First-principles data

Task: estimate the r2SCAN+rVV10 result for tetragonal (P42/nmc) Hf0.5Zr0.5O2:Al,F with Al at a cation-site fraction of 6.25% and F at an anion-site fraction of 3.12% (fully relaxed Hf15Zr15Al2O62F2 supercell, one special quasi-random structure).
Answer: cell volume normalised by the number of cation sites 33.18 Å3

Q: What does GGA-PBEsol give for ordered Ge-for-Ga substitution (1 per 8 Ga sites) in gallium(III) nitride (GaN) (space group P6_3mc) (wurtzite-type, modeled with an uncharged Ga7GeN8 cell in space group P3m1)?
A: The average lattice constant a (per host unit cell) is 3.203 Å and the average c-axis length normalized to the host unit cell is 5.240 Å.

Q: What does r2SCAN meta-GGA give for Ru diffusion along the coincidence interface of Cu(111) with Si-terminated 3C-SiC(111) (13:9 surface unit cells, twist angle 13.9°, in-plane strain in SiC of -1.4% and -1.4%) (remark: this method missed its lab check; an idealized interface; may depend on the cell's width)?
A: The ΔE(Ru_Cu–V_Cu) vs. the lowest-energy Ru configuration there is 0.94 eV.

Task: estimate the r2SCAN+rVV10 result for the etch step SF4(g) → F (on 1 Mg) + SF3 (on 2 Mg and 1 O), with the surface's Mg-O parted (SF4 breaking its S-F bond) on bare MgO(100) (1.41 nm² cell) (remark: not checked against measurements; a barrierless path may exist; the path starts from an adduct; the saddle covers only a later part of the step; the saddle covers only part of the step).
Answer: backward barrier 0.09 eV

Task: estimate the HSE06+D3(BJ) result for an interstitial H atom close to the interface of amorphous HfO2 with single-layer WS2 (0.4 Å into the monolayer WS2 from interface 1, bonded to 1 O at charge +1, bonded to 1 Hf at charge -1, Fermi level at the VBM of monolayer WS2, against H2 molecules) (remark: one site in one model; not checked against measurements).
Answer: formation energy of the +1 charge state -2.22 eV and formation energy of the 0 charge state 1.75 eV

Task: estimate the r2SCAN+rVV10 result for Pt(MeCp)Me3 adsorbed on hydroxylated wurtzite ZnO(0001), with 5.6 bridging OH per nm² (associative (non-dissociative) adsorption at 0.92 nm⁻²) (remark: partly dissociated, with a bond stretched by over 18%; the slab has an unscreened polarization field; a bond of the surface opens).
Answer: adsorbate net charge from Bader analysis -0.07 e and vacuum energy level shift on adsorption 1.29 eV

Task: estimate the HSE06 ΔSCF on r2SCAN+rVV10 geometries result for an O atom (in CH4GaO; bonded to H and Ga; accepting an H bond from O) of the adsorbed product of the step O-GaMe2* + H2O → O-GaMe(OH)* + CH4 (earlier: GaMe3 binds at O-H and loses Me as CH4) on In2O3(111) (bixbyite, hydroxylated, bridging OH: 3.4 nm⁻²) (θ = 0.56 nm⁻²) (remark: its lab check passed, but had no case like this; the product may have lower forms).
Answer: O 1s core-level binding energy (CLBE, from the surface's pre-adsorption vacuum level, aligned to one measured peak) 536.04 eV and O 1s BE shift from the substrate signal 2.21 eV

Q: What does G0W0@ωB97X-D3(BJ)//ωB97X-D3(BJ) give for gaseous TiCl(OMe) (name: chloro(methoxo)titanium) (remark: not checked against measurements)?
A: The negative of the energy of occupied level 7 relative to vacuum, counted from the highest, degenerate levels grouped is 15.8 eV, the negative of the energy of occupied level 8 relative to vacuum, counted from the highest, degenerate levels grouped is 22.2 eV, the negative of the energy of occupied level 9 relative to vacuum, counted from the highest, degenerate levels grouped is 23.6 eV and the negative of the energy of occupied level 10 relative to vacuum, counted from the highest, degenerate levels grouped is 30.5 eV.